formula  space group  case  method  remark  result
amorphous Y2Si2O7  -  reaction Si-O + NH3 → Si-NH2 + H-O of one molecule with one Si-O bond, at one 1.61 Å bond picked for a low transition state, with the attacked Si bonded to 4 O, and the leaving O to 1 Si and 2 Y at angles of 88° and 141° to the bond  rev-vdW-DF2 on r²SCAN+rVV10 geometries  barely checked against measurements; a learned potential made the glass; other bonds change too; probably about 0.2 eV too low, to judge by coupled cluster on molecules; the search is unsure in glasses with a metal; the highest of 2 saddles; includes the molecule's move from another atom, where it may react more easily; the attacked bond doesn't fully break  activation barrier (from the molecule's lowest state beside the bond) 1.05 eV
the gas-phase protolysis Si(CH3)3(N(CH3)2) + PH3 → CH3N(CH3)Si(CH3)2PH2 + CH4  -  -  ωB97X-D3(BJ)  -  activation entropy at 298 K and 1 bar (from separated reactants, singlet path) -171.7 J/(mol K); zero-point contribution to the activation enthalpy (from separated reactants, singlet path) 4.3 kJ/mol
bare Cu(111) slab  -  W atom (in ClO2W; bonded to 2 O and Cl, and to Cu of the surface) of reacted WO2Cl2 (split into ClO2W (on Cu) and Cl (on Cu)), coverage 1.14 per nm²  RPBE ΔSCF on r²SCAN+rVV10 geometries  its lab check passed, but had no case like this; its calibration, in a metal, may not carry over; other products may be lower; less sure for a transition metal in a compound  core-level W 4f7/2 binding energy (from the Fermi level, calibrated to one measured line) 32.85 eV
ordered Hf₀.₅Zr₀.₅O₂  P1̄  Mn at the Hf position, an ordered alloy  DD-RSH-CAM  -  distance from the Mn atom to its nearest neighbour, O (charge +3) 1.80 Å; displacement of the Mn atom from the lattice site (charge +3) 0.43 Å; distance from the Mn atom to its nearest neighbour, O (charge +1) 1.84 Å; displacement of the Mn atom from the lattice site (charge +1) 0.29 Å; distance from the Mn atom to its nearest neighbour, O (charge 0) 1.84 Å; displacement of the Mn atom from the lattice site (charge 0) 0.30 Å
Si0.5Ge0.5(100)-(2×1), with one Cl on each dimer atom  -  O atom (in O3Ru; bonded to Ru, and to 2 Si of the surface) of reacted RuO4 (split into O2Ru (on Ge and Si), O (on Ge and Si) and O (on Si)), coverage 0.82 per nm²  r²SCAN ΔSCF on r²SCAN+rVV10 geometries  its lab check passed, but had no case like this; one random arrangement of the alloy; other products may be lower  core-level O 1s binding energy (from the vacuum level of the adsorbate-free surface, calibrated to one measured line) 537.96 eV
amorphous Ga-Zn oxide (Ga:Zn = 1:1)  -  Ga atom (bonded to 5 O at 1.90 to 2.09 Å), defect-free, quenched sample 7  r2SCAN  such values missed their lab check; a learned potential made the glass  quadrupole coupling C_Q of ⁷¹Ga -18.4 MHz; field-gradient asymmetry η 0.79
(101)-oriented alpha-cristobalite SiO₂ with 4.9 Q3 Si-OH surface sites per nm²  -  band of the Si-O stretch of OH bonded to Si (mixed with the bend of OH bonded to Si; motion of the slab's own bonds; the lower in wavenumber of 2 such; one mode per cell) at the reacting site after the step O-H* + HfCp2Cl2 → O-Hf(C5H5)2Cl* + HCl, 1.6 nm² cell  PBEsol  not checked against measurements; the product may have lower forms  infrared intensity (per cell, field normal to the surface) 38 km/mol
layered hexagonal (held flat) AlN with Mg on 12.5% of the cation sites and Zr on 12.5% of the cation sites, with the dopants filling adjacent basal planes in turn  -  stress-free, Al36Mg6Zr6N48 cell  PBEsol  not checked against measurements  energy relative to the wurtzite phase 134.1 meV per formula unit
Al3Sc  Pm-3m  L12 structure, in biaxial tension in (100), equal strains in the plane, free along its normal  r2SCAN  -  volume change (at 0.8% biaxial strain) 1.3 %; volume change (at 2% biaxial strain) 3.2 %; volume change (at 4% biaxial strain) 6.4 %; volume change (at 6% biaxial strain) 9.3 %; volume change (at 8% biaxial strain) 12.0 %
amorphous In-Ga-Zn oxide (In:Ga:Zn = 2:3:1)  -  In atom (bonded to 5 O; 3.37 Å from the defect) at interstitial H (charge -1; as H on metal; nearest metals Ga at 1.7 Å, In at 1.9 Å, Ga at 2.8 Å, Ga at 3.0 Å and Ga at 3.0 Å)  LAK on r²SCAN geometries  such values missed their lab check, which had only other elements; a learned potential made the glass; usually not the lowest form at this charge  quadrupole coupling C_Q of ¹¹⁵In 315 MHz
hexagonal gallium nitride  -  complex of Al at the Ga position and Li at the Ga position, charge -1, spin 1/2, about C1 symmetry, nucleus: Al with 4 N at 1.83 to 1.92 Å, part of the defect, 3.87 Å from the atom with the most spin  PBEsol on HSE06 geometries  -  quadrupole coupling eQVzz/h of ²⁷Al -5.98 MHz; net spin on the atom (in its Voronoi cell) 0.000 electrons
amorphous InGaO_x (In/Ga = 3/1)  -  O atom (bonded to 2 In and 1 Ga; 1.99 Å from the defect) at interstitial H (charge -1; as a hydroxyl; nearest metals Ga at 2.3 Å, In at 2.6 Å, In at 2.8 Å, Ga at 3.0 Å and In at 3.3 Å)  LAK on r²SCAN geometries  such values missed their lab check; a learned potential made the glass; the structure isn't a minimum in HSE06; it may ionize in a larger cell; metals trap two of the electrons, and in HSE06 such forms are almost never as stable as charge +1; includes a lasting rearrangement of the glass  quadrupole coupling C_Q of ¹⁷O 5.24 MHz
amorphous mixed oxide of indium, gallium and zinc in the atomic proportions 10:1:1  -  O atom (bonded to 2 In and 1 Ga at 1.80 to 2.12 Å), defect-free, quenched sample 6  HSE06 on r²SCAN geometries  such values missed their lab check; a learned potential made the glass  quadrupole coupling C_Q of ¹⁷O 5.16 MHz
TiN (100) surface, bare before adsorption, with 11.2 × 10¹⁴ I atoms/cm² adsorbed  -  0.71 nm² cell  rev-vdW-DF2//r²SCAN+rVV10  a rebuilt layer, which a real surface needn't reach  work function 5.62 eV; change in work function from the unmodified surface 2.44 eV
one Re atom on a free-standing h-BN sheet, one layer thick, with a 21.8° grain boundary built from 5-7 dislocation cores with N-N bonds  -  -  RPBE on r²SCAN+rVV10 geometries  not checked against measurements; the saddle is unconfirmed; a trap on the path costs more to leave; from below, a trap on the path costs more to leave; assumes that the spin changes freely  barrier to pass through the sheet from where it lands (from above) 1.09 eV; barrier to pass through the sheet from where it lands (from below) 0.97 eV
interstitial oxygen near the interface between amorphous ZrO₂ and the underlying amorphous Al₂O₃  -  5.1 Å into the amorphous Al2O3 from interface 2, bonded to 2 O at charge +2, bonded to 3 Al at charge -2  HSE06  one site in one model; its depth differs with its charge  net spin moment (charge state +2) 0.00 μB; length of the O atom's shortest bond, to O (charge state +2) 1.402 Å; intrinsic atomic orbital (IAO) charge of the O atom (charge state +2) 0.02 e
rocksalt MgO with 2 Al_Mg and 2 N_O per 16 f.u.  -  lowest arrangement found, stress-free, space group Fmmm, pseudocubic axes a ≤ b ≤ c  PBEsol on r²SCAN+rVV10 geometries  not checked against measurements  mean Born effective charge of N along a -2.41 e; mean Born effective charge of N along b -2.41 e; mean Born effective charge of N along c -2.01 e; mean Born effective charge of O along a -2.03 e; mean Born effective charge of O along b -2.03 e; mean Born effective charge of O along c -2.08 e
single-layer MoS₂ with 2.9 adsorbed H atoms per nm²  -  reaction 1/2 H2(g) → H(surface), 1.40 nm² cell  HSE06//r²SCAN+rVV10  not checked against measurements; a rebuilt layer, which a real surface needn't reach  mean reaction energy (from zero up to this coverage) 1.08 eV; mean reaction energy (from 1.4 per nm² up to this coverage) 0.83 eV
O vacancy near the interface of ZrO₂/SiO₂ on the Si(001) substrate  -  2.3 Å into the amorphous SiO2 from interface 3, the second interface of SiO2 with ZrO2, at a site bonded to 2 Si  HSE06  one site in one model; a metastable level; includes a wider rearrangement of the stack; not converged with the cell's size; this method missed its lab check; includes rebonding  mass-weighted displacement ΔQ between the charge states (+2/+1) 14.5 amu^½ Å
initially bare Al(100), then modified (added F: 3.1 per nm²)  -  recoil ejection of F from the surface, kick along the outward normal to the F atom, which has 1 F-Al bond to the surface and is outermost, 1.27 nm² cell at 0 K, one trajectory after a recoil of 8.192 eV  r²SCAN molecular dynamics  -  gain in potential energy (at 6.17 fs) 1.87 eV; gain in potential energy (at 13.57 fs) 3.83 eV; gain in potential energy (at 21.19 fs) 4.96 eV; gain in potential energy (at 32.42 fs) 5.81 eV; gain in potential energy (at 45.57 fs) 6.34 eV; gain in potential energy (at 57.59 fs) 6.44 eV
the reaction WCl6* → WCl5* + Cl* on Si-terminated tetragonal WSi2(112) precovered with 7.2 H per nm²  -  1.24 nm² cell  harmonic transition-state theory on r²SCAN+rVV10//rev-vdW-DF2  the same calculation in rev-vdW-DF2 missed its lab check on clean surfaces' barriers; the layer rearranges into a higher form than its reference, and a lower one may exist; any barrier to entering the layer is left out; no saddle, and the path may rise further; may be too fast, as any rise to the separated fragments isn't counted  log10 of the reaction probability per collision from the gas (300 °C, if the layer doesn't block it) 0.0
originally bare a-Al₂O₃ slab with 9.9 S atoms/nm² substituted on O sites  -  reaction O(surface) + 1/2 S2(g) → S(surface) + 1/2 O2(g), 1.11 nm² cell  r²SCAN+rVV10  not checked against measurements; a rebuilt layer, which a real surface needn't reach; one patch of a glass that a learned potential made; the slab may be too thin  mean reaction energy (from zero up to this coverage) 2.39 eV
TaBr adsorbed on Al-terminated Al₃Ta(110) precovered with 2.9 I per nm²  -  1.4 nm² cell  r²SCAN+rVV10//rev-vdW-DF2  the same calculation in rev-vdW-DF2 missed its lab check on clean surfaces; an adsorbed state may be short-lived  formation energy (against Ta(s), HBr(g) and H2(g)) -0.82 eV; change in adsorption energy from the clean surface (positive if weaker) -0.48 eV
gaseous Mo(O2CH)  -  name: (formato)molybdenum  binary-encounter-Bethe (BEB) theory on G0W0 levels//ωB97X-D3(BJ)  not checked against measurements  electron-impact ionization rate coefficient (Maxwellian electrons, kT = 2 eV) 7.6e-16 m³/s; electron-impact ionization rate coefficient (Maxwellian electrons, kT = 3 eV) 4.5e-15 m³/s; electron-impact ionization rate coefficient (Maxwellian electrons, kT = 5 eV) 2.2e-14 m³/s; electron-impact ionization rate coefficient (Maxwellian electrons, kT = 10 eV) 9.4e-14 m³/s
a Si vacancy near the interface of nitrided SiO2 on the polar faces of 4H-SiC  -  1.3 Å into the 4H-SiC from interface 2, the C face, (000-1), of 4H-SiC against nitrided SiO2, at a site bonded to 2 C + 2 N  TASK  one site in one model; includes a wider rearrangement of the stack; the same calculation in HSE06 missed its lab check  transition level above valence band of 4H-SiC (0/-1) 1.89 eV; transition level above valence band of 4H-SiC (-1/-2) 2.74 eV; transition level above valence band of 4H-SiC (-2/-3) 2.84 eV
wurtzite ZnO  P63mc  Li on Zn's site next to interstitial Li, charge 0, Cs symmetry, local vibrational mode: the 4th highest of 8, in a phonon gap  r2SCAN  its lab check passed, but had no case like this; the structure may be metastable in r2SCAN  harmonic wavenumber 361 cm-1
(111) CdF₂  -  reaction CdBr* + F* + HBr(g) → CdBr2* + HF(g) at a top Cd atom (originally bonded to 7 F), 1.50 nm² cell  HSE06-D3(BJ)//r²SCAN+rVV10  not checked against measurements  reaction energy of the ligand's uptake -1.15 eV
Ta (bcc) sigma-5 (310)[001] symmetric tilt boundary containing C  -  most stable site, one solute atom per 1.04 nm²  r2SCAN  -  shortest C-Ta distance from the solute 2.13 Å; Bader charge of the C solute -1.95 e; Voronoi volume of the C solute 10.6 Å³
iridium interstitial in amorphous TiSi₂O₆  -  charge 0, mean over cells' lowest sites  HSE06 on r²SCAN geometries  not checked against measurements; a learned potential made the glass; the glass settled further in some cells  solution energy (against a free Ir atom) -2.92 eV
the reaction CH2C* → CHC* + H* on Ir(100)  -  -  RPBE//rev-vdW-DF2  not checked against measurements  reaction energy (each species adsorbed separately) -0.23 eV
fourth transition state in the aqueous cleavage of the Zr-O bond of Zr(OH)3-OZr(OH)3 (a cluster model of ZrO2) by two HF  -  3 further explicit waters, etchant at 1 mol/L, its parts already together, a path on which the metal first binds the new group; at this point: 2 H transfers  ωB97M-V/SMD//B3LYP-D4  -  Zr-O Wiberg bond order (bond to the leaving group) 0.31; intrinsic atomic orbital charge on the central Zr 1.80 e; intrinsic atomic orbital charge on the leaving O -0.77 e
trigonal yttrium oxyfluoride  -  C at an interstitial site  r2SCAN  the spin is unsure; a lower state may be missing  unpaired electrons (charge -1) 1; unpaired electrons (charge -2) 0.0